Computed values

gaseous ZrO, name: zirconium monoxide by ωB97M-V//ωB97X-D3(BJ) (remark: a ground state's spin is unsure; spin-contaminated) -> electronic energy of the triplet relative to the singlet 0.13 eV
gaseous W(NtBu)2, name: bis(tert-butylimido)tungsten by ωB97M-V//ωB97X-D3(BJ) (remark: spin-contaminated) -> electronic energy of the triplet relative to the singlet 0.38 eV
gaseous PtBr3⁺, singlet, cation of: platinum tribromide by r2SCAN-D4//ωB97X-D3(BJ) -> electronic energy of the triplet relative to the singlet 0.30 eV
gaseous Co(PF3)2⁻, singlet, anion of: bis(trifluorophosphine)cobalt by ωB97M-V//ωB97X-D3(BJ) (remark: a ground state's spin is unsure; spin-contaminated) -> electronic energy of the triplet relative to the singlet 0.16 eV
gaseous ZrCl(NMe2)2⁻, singlet, anion of: chlorobis(dimethylamido)zirconium by PBE0-D3(BJ)//ωB97X-D3(BJ) -> electronic energy of the triplet relative to the singlet 0.17 eV
gaseous HfCl(NH3)⁺, singlet, cation of: amminechlorohafnium by B2GP-PLYP-D3(BJ)//ωB97X-D3(BJ) -> electronic energy of the triplet relative to the singlet 0.26 eV
gaseous HfClBr, name: bromochlorohafnium by ωB97M-V//ωB97X-D3(BJ) (remark: spin-contaminated) -> electronic energy of the triplet relative to the singlet 0.56 eV
gaseous HfI2, name: hafnium diiodide by ωB97M-V//ωB97X-D3(BJ) (remark: spin-contaminated) -> electronic energy of the triplet relative to the singlet 0.45 eV
gaseous LaMe2⁻, singlet, anion of: dimethyllanthanum by r2SCAN-D4//ωB97X-D3(BJ) -> electronic energy of the triplet relative to the singlet 0.09 eV
gaseous WO2, name: tungsten dioxide by r2SCAN-D4//ωB97X-D3(BJ) -> electronic energy of the triplet relative to the singlet 0.14 eV
gaseous TiF(OH)2⁻, singlet, anion of: fluorodihydroxotitanium by PBE0-D3(BJ)//ωB97X-D3(BJ) -> electronic energy of the triplet relative to the singlet 0.03 eV
gaseous RuOI⁺, singlet, cation of: iodooxoruthenium by ωB97M-V//ωB97X-D3(BJ) (remark: the triplet is spin-contaminated, so the true gap may differ much; a ground state's spin is unsure; spin-contaminated) -> electronic energy of the triplet relative to the singlet 0.31 eV
gaseous InMe(hfac)⁻, singlet, anion of: (hexafluoroacetylacetonato)(methyl)indium by PBE0-D3(BJ)//ωB97X-D3(BJ) -> electronic energy of the triplet relative to the singlet 0.45 eV
gaseous ZrF(NMe2)2⁻, singlet, anion of: bis(dimethylamido)fluorozirconium by ωB97M-V//ωB97X-D3(BJ) -> electronic energy of the triplet relative to the singlet 0.50 eV
gaseous IrO2⁺, singlet, cation of: iridium dioxide by PBE0-D3(BJ)//ωB97X-D3(BJ) -> electronic energy of the triplet relative to the singlet 0.24 eV
gaseous Hf(NEt2)⁺, singlet, cation of: (diethylamido)hafnium by r2SCAN-D4//ωB97X-D3(BJ) -> electronic energy of the triplet relative to the singlet 0.17 eV